AlIn3P4(11-20) in #166, 5.7-Å-thick slab / r²SCAN / density of states within about 0.2 eV of the Fermi level 0.500 states/eV per atom